Relaxed structures from a DFT study of Si2H6 adsorbed on Ru(10-15) precovered with 1.8 acac per nm²

They can include metastable forms and reference structures, such as a clean host or a free molecule. Learned potentials proposed many of the starting structures, and made any amorphous part.

A slab (C15H27O6Ru100Si2), relaxed in rev-vdW-DF2 with the first 50 atoms held:
150
Lattice="14.2115 0 0 -6.4626 11.9131 0 0 0 25" pbc="T T F"
Ru 7.378 0.919 6
Ru 6.086 3.301 6
Ru 4.793 5.684 6
Ru 3.501 8.067 6
Ru 2.208 10.449 6
Ru 0.273 0.148 6.134
Ru -1.02 2.53 6.134
Ru -2.312 4.913 6.134
Ru -3.605 7.296 6.134
Ru -4.897 9.678 6.134
Ru 4.793 1.058 6.803
Ru 3.501 3.441 6.803
Ru 2.208 5.824 6.803
Ru 0.916 8.206 6.803
Ru -0.377 10.589 6.803
Ru 11.899 0.287 6.937
Ru 10.607 2.67 6.937
Ru 9.314 5.053 6.937
Ru 8.022 7.435 6.937
Ru 6.729 9.818 6.937
Ru 2.208 1.198 7.607
Ru 0.916 3.581 7.607
Ru -0.377 5.963 7.607
Ru -1.669 8.346 7.607
Ru -2.962 10.729 7.607
Ru 9.314 0.427 7.741
Ru 8.022 2.81 7.741
Ru 6.729 5.192 7.741
Ru 5.437 7.575 7.741
Ru 4.144 9.957 7.741
Ru -0.377 1.338 8.411
Ru -1.669 3.72 8.411
Ru -2.962 6.103 8.411
Ru -4.254 8.485 8.411
Ru -5.547 10.868 8.411
Ru 6.729 0.567 8.544
Ru 5.437 2.949 8.544
Ru 4.144 5.332 8.544
Ru 2.852 7.714 8.544
Ru 1.559 10.097 8.544
Ru 11.25 1.477 9.214
Ru 9.957 3.86 9.214
Ru 8.665 6.242 9.214
Ru 7.372 8.625 9.214
Ru 6.08 11.008 9.214
Ru 4.144 0.706 9.348
Ru 2.852 3.089 9.348
Ru 1.559 5.471 9.348
Ru 0.267 7.854 9.348
Ru -1.026 10.237 9.348
Ru 8.661 1.619 9.996
Ru 7.385 4.01 10.021
Ru 6.076 6.379 10.007
Ru 4.793 8.768 10.019
Ru 3.499 11.149 10.017
Ru 1.573 0.852 10.139
Ru 0.281 3.224 10.138
Ru -1.016 5.618 10.13
Ru -2.304 8.008 10.139
Ru -3.593 10.382 10.138
Ru 6.084 1.758 10.761
Ru 4.783 4.148 10.766
Ru 3.501 6.52 10.765
Ru 2.197 8.906 10.787
Ru 0.913 11.289 10.781
Ru 13.195 0.985 10.907
Ru 11.87 3.347 10.909
Ru 10.586 5.757 10.916
Ru 8.023 10.498 10.91
Ru 9.293 8.125 10.955
Ru 3.464 1.896 11.649
Ru 0.901 6.643 11.615
Ru 10.569 1.109 11.731
Ru 9.285 3.476 11.735
Ru 2.203 4.278 11.667
Ru 8.005 5.871 11.727
Ru 6.692 8.248 11.705
Ru -0.399 9.05 11.666
Ru 5.407 10.649 11.707
Ru -1.695 11.414 11.654
Ru 0.893 1.99 12.344
Ru -1.685 6.78 12.309
Ru -4.284 11.578 12.329
Ru 8.011 1.257 12.449
Ru 6.681 3.657 12.447
Ru -0.392 4.418 12.401
Ru -3.014 9.134 12.39
Ru 5.351 5.982 12.469
Ru 4.104 8.395 12.511
Ru 2.796 10.804 12.459
Ru 11.153 4.585 13.122
Ru 10.013 6.963 13.134
Ru 8.636 9.364 13.149
Ru 7.403 11.675 13.116
Ru 12.564 2.078 13.166
Ru 5.471 1.435 13.268
Ru 4.175 3.784 13.287
Ru 2.847 6.188 13.276
Ru 1.535 8.619 13.294
Ru 0.244 10.983 13.294
H 0.123 4.782 13.98
O -3.354 8.376 14.475
Si -1.315 3.89 14.582
O 4.595 8.79 14.555
O 8.831 6.359 14.734
H 11.451 4.931 14.774
H 7.377 11.332 14.815
C -4.372 9.191 14.926
H -3.105 10.9 15.018
H 7.021 2.996 15.136
H 6.135 6.615 15.129
Si 13.126 0.953 15.163
H 9.125 2.021 15.206
C 6.448 2.061 15.162
O 4.546 3.514 15.216
O 2.588 6.529 15.199
C 1.779 7.613 15.208
H 9.33 0.247 15.273
C 7.257 0.879 15.289
C 5.006 2.241 15.279
H -0.085 6.538 15.327
C 8.142 7.294 15.281
C 8.53 8.664 15.284
C 2.326 8.975 15.299
O 0.355 11.56 15.31
C 3.764 9.143 15.428
C 8.718 1.088 15.624
H 3.13 1.292 15.724
H -0.23 8.274 15.73
C -3.842 10.39 15.655
C 0.412 7.385 15.818
C 6.869 6.846 15.929
H 7.905 9.335 15.876
H 1.727 9.666 15.901
H -4.641 11.096 15.915
H -0.875 4.121 15.994
H 12.031 0.436 16.06
C 4.156 1.326 16.114
H -0.026 1.409 16.132
H 4.583 0.319 16.168
H 7.044 5.909 16.475
H 6.437 7.605 16.591
H 5.35 9.981 16.618
H -3.331 10.064 16.579
H 8.798 1.148 16.727
C 4.297 9.697 16.718
H 0.536 7.137 16.887
H 3.704 10.564 17.043
H 4.115 1.749 17.135
H 4.191 8.925 17.499

A slab (C15H27O6Ru100Si2), relaxed in rev-vdW-DF2 with the first 50 atoms held:
150
Lattice="14.2115 0 0 -6.4626 11.9131 0 0 0 25" pbc="T T F"
Ru 7.378 0.919 6
Ru 6.086 3.301 6
Ru 4.793 5.684 6
Ru 3.501 8.067 6
Ru 2.208 10.449 6
Ru 0.273 0.148 6.134
Ru -1.02 2.53 6.134
Ru -2.312 4.913 6.134
Ru -3.605 7.296 6.134
Ru -4.897 9.678 6.134
Ru 4.793 1.058 6.803
Ru 3.501 3.441 6.803
Ru 2.208 5.824 6.803
Ru 0.916 8.206 6.803
Ru -0.377 10.589 6.803
Ru 11.899 0.287 6.937
Ru 10.607 2.67 6.937
Ru 9.314 5.053 6.937
Ru 8.022 7.435 6.937
Ru 6.729 9.818 6.937
Ru 2.208 1.198 7.607
Ru 0.916 3.581 7.607
Ru -0.377 5.963 7.607
Ru -1.669 8.346 7.607
Ru -2.962 10.729 7.607
Ru 9.314 0.427 7.741
Ru 8.022 2.81 7.741
Ru 6.729 5.192 7.741
Ru 5.437 7.575 7.741
Ru 4.144 9.957 7.741
Ru -0.377 1.338 8.411
Ru -1.669 3.72 8.411
Ru -2.962 6.103 8.411
Ru -4.254 8.485 8.411
Ru -5.547 10.868 8.411
Ru 6.729 0.567 8.544
Ru 5.437 2.949 8.544
Ru 4.144 5.332 8.544
Ru 2.852 7.714 8.544
Ru 1.559 10.097 8.544
Ru 11.25 1.477 9.214
Ru 9.957 3.86 9.214
Ru 8.665 6.242 9.214
Ru 7.372 8.625 9.214
Ru 6.08 11.008 9.214
Ru 4.144 0.706 9.348
Ru 2.852 3.089 9.348
Ru 1.559 5.471 9.348
Ru 0.267 7.854 9.348
Ru -1.026 10.237 9.348
Ru 8.666 1.628 10.01
Ru 7.38 4.004 10.027
Ru 6.076 6.384 10.03
Ru 4.795 8.767 10.031
Ru 3.5 11.148 10.022
Ru 1.571 0.848 10.125
Ru 0.285 3.224 10.134
Ru -1.028 5.617 10.119
Ru -2.308 7.998 10.125
Ru -3.595 10.378 10.123
Ru 6.083 1.761 10.768
Ru 4.781 4.143 10.766
Ru 3.504 6.523 10.766
Ru 2.204 8.904 10.787
Ru 0.918 11.29 10.769
Ru 13.201 0.977 10.909
Ru 11.859 3.376 10.942
Ru 8.012 10.498 10.933
Ru 10.57 5.736 10.965
Ru 9.309 8.122 10.953
Ru 3.47 1.895 11.625
Ru 0.888 6.642 11.607
Ru -1.688 11.424 11.63
Ru 10.55 1.102 11.742
Ru 9.295 3.485 11.724
Ru 2.22 4.277 11.662
Ru 7.977 5.879 11.713
Ru 6.713 8.27 11.71
Ru -0.408 9.04 11.653
Ru 5.416 10.645 11.709
Ru 0.903 1.986 12.339
Ru -1.72 6.822 12.321
Ru -2.973 9.174 12.327
Ru -4.296 11.538 12.332
Ru -0.359 4.431 12.367
Ru 8.011 1.251 12.45
Ru 6.651 3.641 12.468
Ru 5.33 5.941 12.496
Ru 4.098 8.394 12.53
Ru 2.775 10.803 12.469
Ru 12.557 2.081 13.132
Ru 8.723 9.362 13.11
Ru 7.429 11.692 13.124
Ru 9.963 7.003 13.171
Ru 5.476 1.416 13.282
Ru 4.165 3.781 13.327
Ru 11.293 4.621 13.254
Ru 2.836 6.181 13.274
Ru 1.521 8.597 13.287
Ru 0.217 10.94 13.28
H 0.263 4.768 13.925
O 9.659 5.346 14.49
Si -1.009 3.737 14.576
O 4.554 8.754 14.627
H -2.116 5.021 14.736
H 7.121 11.164 14.743
O 9.142 8.132 14.812
Si 12.561 0.672 15.018
H 2.572 0.796 14.981
C 4.454 1.822 15.18
O 3.93 3.078 15.152
O 2.503 6.477 15.193
C 1.702 7.567 15.194
H -0.193 6.541 15.251
C 2.261 8.925 15.302
O -0.039 11.267 15.308
C 6.762 0.621 15.423
C 5.884 1.746 15.418
H 8.56 1.836 15.374
H 4.851 11.86 15.441
H 8.854 0.081 15.456
C 3.695 9.067 15.489
H -2.523 11.654 15.487
C 3.491 0.738 15.587
H 6.371 2.707 15.606
H -0.285 8.26 15.736
C 8.201 0.891 15.802
H 9.953 3.283 15.838
C 9.389 5.347 15.758
C 0.327 7.348 15.785
C 8.567 7.708 15.898
H 6.825 8.882 15.933
H 1.649 9.608 15.9
H -0.469 3.833 15.971
H 13.222 1.018 16.331
C 8.756 6.418 16.404
C 9.789 4.124 16.524
H 3.21 0.898 16.645
C 7.696 8.703 16.587
H 8.223 9.664 16.695
H 0.439 7.044 16.842
C 4.161 9.515 16.847
H 5.17 9.937 16.814
H 8.27 0.961 16.904
H 10.746 4.324 17.039
H 9.047 3.863 17.291
H 3.464 10.247 17.276
H 8.385 6.228 17.411
H 4.158 8.63 17.508
H 7.349 8.346 17.563

A slab (C15H27O6Ru100Si2), relaxed in rev-vdW-DF2 with the first 50 atoms held:
150
Lattice="14.2115 0 0 -6.4626 11.9131 0 0 0 30" pbc="T T F"
Ru 7.378 0.919 6
Ru 6.086 3.301 6
Ru 4.793 5.684 6
Ru 3.501 8.067 6
Ru 2.208 10.449 6
Ru 0.273 0.148 6.134
Ru -1.02 2.53 6.134
Ru -2.312 4.913 6.134
Ru -3.605 7.296 6.134
Ru -4.897 9.678 6.134
Ru 4.793 1.058 6.803
Ru 3.501 3.441 6.803
Ru 2.208 5.824 6.803
Ru 0.916 8.206 6.803
Ru -0.377 10.589 6.803
Ru 11.899 0.287 6.937
Ru 10.607 2.67 6.937
Ru 9.314 5.053 6.937
Ru 8.022 7.435 6.937
Ru 6.729 9.818 6.937
Ru 2.208 1.198 7.607
Ru 0.916 3.581 7.607
Ru -0.377 5.963 7.607
Ru -1.669 8.346 7.607
Ru -2.962 10.729 7.607
Ru 9.314 0.427 7.741
Ru 8.022 2.81 7.741
Ru 6.729 5.192 7.741
Ru 5.437 7.575 7.741
Ru 4.144 9.957 7.741
Ru -0.377 1.338 8.411
Ru -1.669 3.72 8.411
Ru -2.962 6.103 8.411
Ru -4.254 8.485 8.411
Ru -5.547 10.868 8.411
Ru 6.729 0.567 8.544
Ru 5.437 2.949 8.544
Ru 4.144 5.332 8.544
Ru 2.852 7.714 8.544
Ru 1.559 10.097 8.544
Ru 11.25 1.477 9.214
Ru 9.957 3.86 9.214
Ru 8.665 6.242 9.214
Ru 7.372 8.625 9.214
Ru 6.08 11.008 9.214
Ru 4.144 0.706 9.348
Ru 2.852 3.089 9.348
Ru 1.559 5.471 9.348
Ru 0.267 7.854 9.348
Ru -1.026 10.237 9.348
Ru 8.67 1.62 10.023
Ru 7.387 4.007 10.024
Ru 6.083 6.387 10.02
Ru 4.802 8.776 10.014
Ru 3.499 11.147 10.006
Ru 1.572 0.859 10.127
Ru 0.281 3.239 10.131
Ru -1.014 5.619 10.123
Ru -2.303 8 10.114
Ru -3.604 10.376 10.117
Ru 6.068 1.759 10.78
Ru 4.783 4.139 10.777
Ru 3.498 6.521 10.792
Ru 2.206 8.914 10.794
Ru 0.908 11.282 10.787
Ru 13.177 0.978 10.948
Ru 11.888 3.366 10.944
Ru 9.305 8.124 10.945
Ru 10.586 5.753 10.954
Ru 8.004 10.507 10.956
Ru 3.487 1.896 11.632
Ru -1.694 11.396 11.606
Ru 10.567 1.1 11.725
Ru 9.286 3.492 11.729
Ru 2.206 4.269 11.663
Ru 7.992 5.878 11.723
Ru 0.889 6.648 11.655
Ru 6.712 8.263 11.713
Ru -0.391 9.059 11.673
Ru 5.428 10.646 11.735
Ru -0.43 4.448 12.324
Ru -1.688 6.799 12.324
Ru -2.981 9.162 12.321
Ru -4.271 11.505 12.308
Ru 0.885 1.992 12.362
Ru 7.939 1.232 12.475
Ru 6.699 3.639 12.46
Ru 5.369 5.982 12.488
Ru 4.101 8.393 12.468
Ru 2.778 10.778 12.482
Ru 12.555 2.237 13.149
Ru 11.296 4.602 13.114
Ru 8.722 9.328 13.104
Ru 2.897 6.236 13.229
Ru 10.027 6.974 13.154
Ru 1.629 8.56 13.23
Ru 7.45 11.755 13.15
Ru 5.43 1.43 13.274
Ru 4.168 3.823 13.324
Ru 0.337 10.968 13.338
O 0.667 1.342 14.433
O 10.328 5.56 14.802
O 8.903 7.988 14.762
C -0.318 2.2 14.88
H 0.98 3.928 14.877
O 6.401 11.272 14.874
H -2.526 9.572 15.02
H 3.725 11.522 15.114
C 4.4 0.917 15.215
H 3.313 1.053 15.211
O 4.39 3.299 15.205
H 6.177 8.052 15.179
C 12.171 0.349 15.334
C 12.609 1.702 15.33
C 5.164 2.166 15.259
O -0.392 11.068 15.253
C -1.623 11.491 15.368
C 0.241 3.441 15.533
H 9.628 3.154 15.606
C 8.135 7.393 15.629
H 6.996 3.175 15.708
C 9.477 5.271 15.745
C -2.627 10.429 15.712
H -3.661 10.797 15.689
H -0.554 4.162 15.77
H 12.006 2.403 15.908
C 4.382 11.892 15.925
H 7.034 1.414 16.049
C 6.895 8.12 16.021
C 6.416 2.321 16.085
C 8.439 6.122 16.143
H 7.099 9.193 16.158
H 10.35 0.82 16.427
C 9.67 3.934 16.388
H 0.759 3.155 16.467
H 4.515 11.057 16.629
H -2.395 10.049 16.722
H 10.672 3.894 16.845
H 7.77 5.74 16.914
H 6.427 7.694 16.918
H 6.134 2.524 17.136
H 8.918 3.728 17.158
H 9.445 8.464 18.511
H 9.758 6.607 20.036
Si 9.487 8.075 19.954
H 6.34 7.822 20.345
H -3.603 8.805 20.616
H 7.154 10.043 20.867
Si 7.449 8.585 20.992
H 7.493 8.23 22.441

A slab (C15H27O6Ru100Si2), relaxed in rev-vdW-DF2 with the first 50 atoms held:
150
Lattice="14.2115 0 0 -6.4626 11.9131 0 0 0 30" pbc="T T F"
Ru 7.378 0.919 6
Ru 6.086 3.301 6
Ru 4.793 5.684 6
Ru 3.501 8.067 6
Ru 2.208 10.449 6
Ru 0.273 0.148 6.134
Ru -1.02 2.53 6.134
Ru -2.312 4.913 6.134
Ru -3.605 7.296 6.134
Ru -4.897 9.678 6.134
Ru 4.793 1.058 6.803
Ru 3.501 3.441 6.803
Ru 2.208 5.824 6.803
Ru 0.916 8.206 6.803
Ru -0.377 10.589 6.803
Ru 11.899 0.287 6.937
Ru 10.607 2.67 6.937
Ru 9.314 5.053 6.937
Ru 8.022 7.435 6.937
Ru 6.729 9.818 6.937
Ru 2.208 1.198 7.607
Ru 0.916 3.581 7.607
Ru -0.377 5.963 7.607
Ru -1.669 8.346 7.607
Ru -2.962 10.729 7.607
Ru 9.314 0.427 7.741
Ru 8.022 2.81 7.741
Ru 6.729 5.192 7.741
Ru 5.437 7.575 7.741
Ru 4.144 9.957 7.741
Ru -0.377 1.338 8.411
Ru -1.669 3.72 8.411
Ru -2.962 6.103 8.411
Ru -4.254 8.485 8.411
Ru -5.547 10.868 8.411
Ru 6.729 0.567 8.544
Ru 5.437 2.949 8.544
Ru 4.144 5.332 8.544
Ru 2.852 7.714 8.544
Ru 1.559 10.097 8.544
Ru 11.25 1.477 9.214
Ru 9.957 3.86 9.214
Ru 8.665 6.242 9.214
Ru 7.372 8.625 9.214
Ru 6.08 11.008 9.214
Ru 4.144 0.706 9.348
Ru 2.852 3.089 9.348
Ru 1.559 5.471 9.348
Ru 0.267 7.854 9.348
Ru -1.026 10.237 9.348
Ru 8.671 1.621 10.023
Ru 7.387 4.007 10.025
Ru 6.082 6.387 10.02
Ru 4.801 8.777 10.015
Ru 3.5 11.147 10.006
Ru 1.572 0.859 10.128
Ru 0.282 3.24 10.131
Ru -1.014 5.619 10.123
Ru -2.303 8 10.114
Ru -3.603 10.377 10.116
Ru 6.07 1.761 10.779
Ru 4.783 4.139 10.777
Ru 3.498 6.521 10.791
Ru 2.205 8.914 10.794
Ru 0.908 11.281 10.785
Ru 13.179 0.978 10.948
Ru 11.889 3.366 10.944
Ru 9.304 8.124 10.946
Ru 10.586 5.755 10.955
Ru 8.004 10.508 10.955
Ru 3.486 1.896 11.633
Ru -1.695 11.397 11.606
Ru 10.568 1.1 11.725
Ru 9.288 3.493 11.728
Ru 2.206 4.27 11.662
Ru 7.992 5.878 11.721
Ru 0.888 6.648 11.655
Ru 6.712 8.263 11.71
Ru -0.391 9.06 11.674
Ru 5.428 10.649 11.734
Ru -0.43 4.449 12.325
Ru -1.688 6.8 12.324
Ru -2.983 9.162 12.321
Ru -4.27 11.504 12.308
Ru 0.885 1.994 12.364
Ru 7.943 1.233 12.472
Ru 6.7 3.641 12.46
Ru 5.369 5.983 12.486
Ru 4.1 8.394 12.467
Ru 2.778 10.777 12.483
Ru 12.553 2.236 13.148
Ru 11.297 4.602 13.114
Ru 8.721 9.331 13.105
Ru 2.897 6.237 13.228
Ru 10.026 6.973 13.156
Ru 1.63 8.559 13.231
Ru 7.45 11.754 13.15
Ru 5.43 1.431 13.271
Ru 4.166 3.825 13.323
Ru 0.341 10.966 13.337
O 0.656 1.333 14.44
O 10.326 5.557 14.801
O 8.879 7.973 14.75
C -0.33 2.189 14.885
H 0.977 3.909 14.906
O 6.373 11.264 14.86
H -2.496 9.576 15.017
H 6.152 7.998 15.062
H 3.683 11.597 15.147
C 4.413 0.931 15.22
H 3.327 1.069 15.217
O 4.406 3.312 15.207
C 12.158 0.337 15.343
C 12.591 1.692 15.326
C 5.178 2.178 15.259
O -0.382 11.079 15.253
C -1.613 11.503 15.363
C 0.225 3.425 15.55
H 9.625 3.14 15.617
C 8.094 7.361 15.59
H -3.656 10.805 15.636
H 7.014 3.187 15.684
C 9.466 5.26 15.734
C -2.621 10.442 15.694
H -0.569 4.151 15.775
H 11.992 2.392 15.91
C 6.827 8.06 15.941
H 7.058 1.427 16.029
C 4.381 11.879 15.961
C 6.44 2.334 16.07
C 8.405 6.093 16.109
H 7.002 9.133 16.111
C 9.674 3.931 16.388
H 10.4 0.783 16.544
H 0.726 3.136 16.492
H 4.509 10.987 16.591
H -2.418 10.078 16.716
H 10.682 3.899 16.833
H 6.324 7.603 16.803
H 7.725 5.701 16.864
H 6.171 2.54 17.124
H 8.933 3.73 17.171
H 11.477 1.876 18.791
H -0.636 2.583 19.771
Si 12.122 2.379 20.043
H 11.51 3.699 20.383
H 5.947 11.444 21.433
Si 11.804 0.848 21.79
H 10.347 0.652 22.045
H 12.447 1.347 23.041

A slab (C15H27O6Ru100Si2), relaxed in rev-vdW-DF2 with the first 50 atoms held:
150
Lattice="14.2115 0 0 -6.4626 11.9131 0 0 0 27.5" pbc="T T F"
Ru 7.378 0.919 6
Ru 6.086 3.301 6
Ru 4.793 5.684 6
Ru 3.501 8.067 6
Ru 2.208 10.449 6
Ru 0.273 0.148 6.134
Ru -1.02 2.53 6.134
Ru -2.312 4.913 6.134
Ru -3.605 7.296 6.134
Ru -4.897 9.678 6.134
Ru 4.793 1.058 6.803
Ru 3.501 3.441 6.803
Ru 2.208 5.824 6.803
Ru 0.916 8.206 6.803
Ru -0.377 10.589 6.803
Ru 11.899 0.287 6.937
Ru 10.607 2.67 6.937
Ru 9.314 5.053 6.937
Ru 8.022 7.435 6.937
Ru 6.729 9.818 6.937
Ru 2.208 1.198 7.607
Ru 0.916 3.581 7.607
Ru -0.377 5.963 7.607
Ru -1.669 8.346 7.607
Ru -2.962 10.729 7.607
Ru 9.314 0.427 7.741
Ru 8.022 2.81 7.741
Ru 6.729 5.192 7.741
Ru 5.437 7.575 7.741
Ru 4.144 9.957 7.741
Ru -0.377 1.338 8.41
Ru -1.669 3.72 8.41
Ru -2.962 6.103 8.41
Ru -4.254 8.485 8.41
Ru -5.547 10.868 8.41
Ru 6.729 0.567 8.544
Ru 5.437 2.949 8.544
Ru 4.144 5.332 8.544
Ru 2.852 7.714 8.544
Ru 1.559 10.097 8.544
Ru 11.25 1.477 9.214
Ru 9.957 3.86 9.214
Ru 8.665 6.242 9.214
Ru 7.372 8.625 9.214
Ru 6.08 11.008 9.214
Ru 4.144 0.706 9.348
Ru 2.852 3.089 9.348
Ru 1.559 5.471 9.348
Ru 0.267 7.854 9.348
Ru -1.026 10.237 9.348
Ru 8.661 1.619 9.996
Ru 7.385 4.01 10.021
Ru 6.077 6.379 10.007
Ru 4.793 8.768 10.018
Ru 3.499 11.15 10.017
Ru 1.573 0.852 10.139
Ru 0.281 3.224 10.138
Ru -1.015 5.618 10.13
Ru -2.304 8.008 10.139
Ru -3.593 10.382 10.137
Ru 6.084 1.758 10.761
Ru 4.783 4.147 10.766
Ru 3.502 6.52 10.764
Ru 2.197 8.906 10.786
Ru 0.913 11.289 10.781
Ru 13.195 0.985 10.907
Ru 11.87 3.347 10.909
Ru 10.586 5.757 10.916
Ru 8.023 10.498 10.91
Ru 9.293 8.124 10.955
Ru 3.464 1.896 11.649
Ru 0.901 6.643 11.615
Ru 10.569 1.109 11.732
Ru 9.285 3.475 11.735
Ru 2.203 4.278 11.668
Ru 8.005 5.871 11.727
Ru 6.693 8.248 11.704
Ru -0.398 9.05 11.667
Ru 5.408 10.649 11.707
Ru -1.694 11.414 11.655
Ru 0.893 1.989 12.344
Ru -1.685 6.78 12.309
Ru -4.284 11.578 12.329
Ru 8.012 1.257 12.45
Ru 6.682 3.657 12.447
Ru -0.392 4.419 12.401
Ru -3.014 9.135 12.39
Ru 5.352 5.982 12.469
Ru 4.105 8.395 12.509
Ru 2.796 10.804 12.459
Ru 11.153 4.585 13.122
Ru 10.014 6.964 13.135
Ru 8.634 9.363 13.149
Ru 7.402 11.675 13.116
Ru 12.564 2.078 13.166
Ru 5.471 1.434 13.267
Ru 4.175 3.783 13.287
Ru 2.848 6.188 13.277
Ru 1.538 8.619 13.295
Ru 0.245 10.983 13.295
H 0.121 4.788 13.98
O -3.355 8.379 14.474
O 4.604 8.791 14.548
Si -1.315 3.89 14.582
O 8.833 6.359 14.735
H 11.451 4.93 14.774
H 7.372 11.33 14.815
C -4.375 9.193 14.925
H -3.113 10.906 15.013
H 7.026 2.993 15.134
H 6.132 6.629 15.144
Si 13.118 0.949 15.163
H 9.129 2.018 15.223
C 6.452 2.058 15.161
O 4.552 3.514 15.216
O 2.599 6.533 15.2
C 1.79 7.617 15.21
H 9.332 0.244 15.286
C 7.261 0.877 15.292
C 5.01 2.24 15.278
H -0.073 6.541 15.337
C 8.145 7.292 15.285
C 8.529 8.663 15.285
C 2.337 8.979 15.296
O 0.358 11.558 15.311
C 3.775 9.144 15.424
C 8.719 1.084 15.636
H 3.134 1.29 15.721
H -0.218 8.277 15.734
C -3.847 10.394 15.651
C 0.425 7.39 15.823
C 6.876 6.841 15.939
H 7.904 9.333 15.879
H 1.741 9.671 15.9
H -4.648 11.099 15.912
H -0.875 4.12 15.994
H 12.02 0.43 16.055
C 4.16 1.324 16.112
H -0.038 1.404 16.137
H 4.587 0.317 16.163
H 7.049 5.894 16.469
H 6.454 7.593 16.616
H 5.368 9.968 16.613
H -3.333 10.07 16.575
H 8.793 1.141 16.739
C 4.313 9.691 16.714
H 0.551 7.145 16.894
H 3.727 10.562 17.041
H 4.119 1.745 17.133
H 4.203 8.918 17.494

A slab (C15H27O6Ru100Si2), relaxed in rev-vdW-DF2 with the first 50 atoms held:
150
Lattice="14.2115 0 0 -6.4626 11.9131 0 0 0 27.5" pbc="T T F"
Ru 7.378 0.919 6
Ru 6.086 3.301 6
Ru 4.793 5.684 6
Ru 3.501 8.067 6
Ru 2.208 10.449 6
Ru 0.273 0.148 6.134
Ru -1.02 2.53 6.134
Ru -2.312 4.913 6.134
Ru -3.605 7.296 6.134
Ru -4.897 9.678 6.134
Ru 4.793 1.058 6.803
Ru 3.501 3.441 6.803
Ru 2.208 5.824 6.803
Ru 0.916 8.206 6.803
Ru -0.377 10.589 6.803
Ru 11.899 0.287 6.937
Ru 10.607 2.67 6.937
Ru 9.314 5.053 6.937
Ru 8.022 7.435 6.937
Ru 6.729 9.818 6.937
Ru 2.208 1.198 7.607
Ru 0.916 3.581 7.607
Ru -0.377 5.963 7.607
Ru -1.669 8.346 7.607
Ru -2.962 10.729 7.607
Ru 9.314 0.427 7.741
Ru 8.022 2.81 7.741
Ru 6.729 5.192 7.741
Ru 5.437 7.575 7.741
Ru 4.144 9.957 7.741
Ru -0.377 1.338 8.41
Ru -1.669 3.72 8.41
Ru -2.962 6.103 8.41
Ru -4.254 8.485 8.41
Ru -5.547 10.868 8.41
Ru 6.729 0.567 8.544
Ru 5.437 2.949 8.544
Ru 4.144 5.332 8.544
Ru 2.852 7.714 8.544
Ru 1.559 10.097 8.544
Ru 11.25 1.477 9.214
Ru 9.957 3.86 9.214
Ru 8.665 6.242 9.214
Ru 7.372 8.625 9.214
Ru 6.08 11.008 9.214
Ru 4.144 0.706 9.348
Ru 2.852 3.089 9.348
Ru 1.559 5.471 9.348
Ru 0.267 7.854 9.348
Ru -1.026 10.237 9.348
Ru 8.666 1.628 10.01
Ru 7.38 4.004 10.027
Ru 6.076 6.384 10.03
Ru 4.795 8.767 10.032
Ru 3.5 11.148 10.022
Ru 1.571 0.848 10.125
Ru 0.285 3.224 10.134
Ru -1.028 5.617 10.119
Ru -2.308 7.998 10.125
Ru -3.595 10.378 10.123
Ru 6.082 1.761 10.768
Ru 4.781 4.143 10.766
Ru 3.504 6.523 10.766
Ru 2.204 8.904 10.787
Ru 0.918 11.29 10.769
Ru 13.201 0.976 10.909
Ru 11.859 3.376 10.942
Ru 8.012 10.497 10.934
Ru 10.57 5.736 10.966
Ru 9.309 8.122 10.953
Ru 3.47 1.895 11.625
Ru 0.888 6.642 11.607
Ru -1.688 11.424 11.63
Ru 10.549 1.102 11.742
Ru 9.295 3.484 11.724
Ru 2.22 4.277 11.662
Ru 7.977 5.879 11.713
Ru 6.712 8.27 11.71
Ru -0.409 9.04 11.653
Ru 5.416 10.644 11.708
Ru 0.903 1.986 12.339
Ru -1.72 6.822 12.321
Ru -2.973 9.174 12.328
Ru -4.296 11.537 12.332
Ru -0.358 4.431 12.366
Ru 8.011 1.251 12.45
Ru 6.651 3.641 12.468
Ru 5.33 5.941 12.496
Ru 4.097 8.395 12.531
Ru 2.774 10.804 12.47
Ru 12.557 2.082 13.131
Ru 8.722 9.361 13.111
Ru 7.429 11.692 13.125
Ru 9.962 7.002 13.172
Ru 5.476 1.416 13.282
Ru 4.165 3.781 13.327
Ru 11.296 4.62 13.254
Ru 2.836 6.181 13.274
Ru 1.519 8.596 13.286
Ru 0.216 10.94 13.28
H 0.265 4.766 13.925
O 9.66 5.336 14.481
Si -1.006 3.735 14.576
O 4.545 8.76 14.631
H -2.115 5.017 14.737
H 7.116 11.165 14.743
O 9.111 8.115 14.81
Si 12.551 0.669 15.014
H 2.574 0.797 14.98
C 4.455 1.824 15.181
O 3.932 3.08 15.152
H -0.195 6.535 15.249
O 2.502 6.479 15.193
C 1.698 7.566 15.193
C 2.251 8.925 15.302
O -0.042 11.266 15.308
C 6.76 0.619 15.424
C 5.885 1.745 15.418
H 8.563 1.829 15.379
H 4.838 11.855 15.428
H 8.85 0.072 15.46
C 3.685 9.072 15.491
H -2.522 11.656 15.489
C 3.492 0.74 15.587
H 6.374 2.706 15.605
C 9.37 5.327 15.744
H -0.291 8.253 15.737
C 8.199 0.885 15.806
H 9.96 3.271 15.83
C 0.323 7.342 15.784
C 8.506 7.673 15.873
H 6.731 8.795 15.857
H 1.637 9.606 15.899
H -0.466 3.829 15.971
H 13.202 1.013 16.332
C 8.704 6.384 16.379
C 9.785 4.112 16.514
C 7.59 8.643 16.535
H 3.209 0.901 16.644
H 8.084 9.62 16.656
H 0.437 7.037 16.841
H 5.145 9.967 16.817
H 8.268 0.954 16.907
C 4.146 9.522 16.85
H 10.74 4.325 17.027
H 9.047 3.844 17.282
H 3.433 10.233 17.289
H 8.31 6.183 17.375
H 7.226 8.276 17.502
H 4.166 8.632 17.505
